crystal	symmetry	system	theory	remark	result
4H-silicon carbide	P6_3mc, No. 186	Ti_Si-P_C pair, in its lowest form at each charge	DD-r2SCAN	not checked against measurements	lowest principal value of the elastic dipole (positive if it expands the crystal) (charge 0) 14.0 eV; middle principal value of the elastic dipole (positive if it expands the crystal) (charge 0) 29.4 eV; highest principal value of the elastic dipole (positive if it expands the crystal) (charge 0) 31.3 eV
bare α-Al2O3(0001)	-	reaction Zr(NEtMe)4 → Zr(NEtMe)3* + NEtMe* (dissociative adsorption), 1.37 nm² cell	r2SCAN+rVV10	charges from the smooth valence density	Bader charge of the reacting O atom at the transition state -1.62 e; Bader charge of the reacting Al atom at the transition state 2.46 e; Bader charge of the reacting Zr atom at the transition state 2.47 e; Bader charge of the reacting N atom at the transition state -1.42 e
Ag	Fm-3m	interstitial C at the coherent twin boundary on (111)	r2SCAN (VASP)	-	Bader charge of C (on the lowest site in the fault) -0.7 e; shortest C-Ag distance (on the lowest site in the fault) 2.172 Å; Bader charge of C (far from the fault) -0.7 e; shortest C-Ag distance (far from the fault) 2.175 Å; relaxation volume (far from the fault) 5.2 Å³
isolated-molecule (gas-phase) reaction Al(CH3CH(CH3)O)(CH3)I + HI → Al(CH3CH(CH3)O)I2 + CH4	-	-	PBE0-D3(BJ)//ωB97X-D3(BJ)	the same calculation in ωB97M-V missed its lab check on activation energies	activation enthalpy at 298 K (from separated reactants, singlet path) 9.5 kJ/mol
AlH(CH3)2* → AlH(CH3)* + CH3* on the (111) face of Al3Sc, Al/Sc-terminated, with 8.6 Br nm⁻² preadsorbed	-	1.16 nm² cell	RPBE//rev-vdW-DF2	this method puts whole depositions too far uphill; an adsorbed state may be short-lived	reaction energy (each species adsorbed separately) 1.07 eV
zinc-blende ZnS(110), with one H2S for each top Zn, a third of them split into SH and H	-	band of the S-H stretch of weakly hydrogen-bonded SH bonded to Zn (one mode per cell), 1.2 nm² cell	r2SCAN+rVV10	-	mean length of the stretching bonds 1.349 Å; Cartesian force constant between the bond's two atoms (along the bond) 23.6 eV/Å²; hydrogen-bond length from H to S 2.54 Å
cation-codoped polar orthorhombic Hf0.5Zr0.5O2 containing Zn (3.12% of cation sites) and W (3.12% of cation sites)	-	stress-free, one quasi-random Hf15Zr15ZnWO64 cell, uniform polarization reversal with oxygen crossing the cation planes, through Pbcm	r2SCAN+rVV10	-	mean travel of the anions relative to the cations 0.704 Å; effective charge of an anion over its travel -2.03 e
hexafluoroacetylacetone (enol) adsorbed on fluorinated rutile SnO2(110), with 4.7 terminal F and 4.7 bridging F per nm²	-	coverage 0.78 per nm², intact	RPBE-D3//r2SCAN+rVV10	not checked against measurements; the gap nearly closes, so it's sensitive to the cell and method; depends on the slab's thickness	adsorption energy (negative if bound) -0.37 eV